| Compound | Space group | Case | Method | Remark | Result |
|---|---|---|---|---|---|
| B-Ta<sub>2</sub>O<sub>5</sub> | - | Cr<sub>i</sub> defect | r2SCAN with HSE06 band edges | a lower state may be missing; less sure for a partly filled d or f shell; an unsure finite-size correction; the carriers may be the host's own; a charge may not be stable; the host's gap is unsure | (+5/+6) transition level above the valence band 0.62 eV; (+5/+6) transition level below the conduction band 4.12 eV |
| 2H-WS<sub>2</sub> | - | H<sub>S</sub> defect | r2SCAN+rVV10 with HSE06 band edges | this method missed its lab check | (0/+1) donor level above the valence band 0.35 eV; (0/+1) donor level below the conduction band 1.23 eV; (-1/0) acceptor level above the valence band 1.03 eV; (-1/0) acceptor level below the conduction band 0.55 eV |
| rutile (TiO<sub>2</sub>) | - | Ag<sub>Ti</sub> defect, net spin 0 μB at charge +1 and 1 μB at charge 0 | r2SCAN | the same atoms are lower as another defect; depends on the cell's size; this method missed its lab check | (0/+1) donor level above the valence band 0.24 eV; (0/+1) donor level below the conduction band 1.97 eV |
| α-AlF3 | R-3c | Ga on Al's site | r2SCAN with HSE06 band edges | an unsure finite-size correction; the host's gap may be too narrow | (-2/0) transition level above the valence band 9.59 eV; (-2/0) transition level below the conduction band 0.93 eV |
| 3C-SiC | F-43m, No. 216 | Y<sub>Si</sub> defect | r2SCAN with HSE06 band edges | less sure for a partly filled d or f shell; this method missed its lab check | (-1/0) acceptor level above the valence band 1.14 eV; (-1/0) acceptor level below the conduction band 1.09 eV |
| InGaZnO4 | P2/m | vanadium (V, which isn't a vacancy) on Ga's site, with its cations ordered, net spin 1 μB at charge +1 and 2 μB at charge 0 | HISS | this method missed its lab check | (0/+1) donor level above the valence band 2.68 eV; (0/+1) donor level below the conduction band 1.37 eV |
| cristobalite-like GeSe2 | I-42d | W on Ge's site | DD-RSH-CAM | spin-orbit coupling matters here, and is left out; less sure for a partly filled d or f shell | (0/+1) donor level above the valence band 1.21 eV; (0/+1) donor level below the conduction band 1.66 eV; (-2/0) transition level above the valence band 2.01 eV; (-2/0) transition level below the conduction band 0.86 eV |
| Hf adsorbed on free-standing single-layer 2H-MoSe<sub>2</sub> | - | - | r2SCAN+rVV10 | the same atoms are lower as another defect; such values missed their lab check | (0/+1) donor level above the valence band 0.84 eV; (0/+1) donor level below the conduction band 0.73 eV; charge-state transition energy E(+1/0) on the absolute vacuum scale -4.74 eV; (-1/0) acceptor level above the valence band 1.60 eV; (-1/0) acceptor level below the conduction band -0.03 eV; charge-state transition energy E(0/-1) on the absolute vacuum scale -3.98 eV |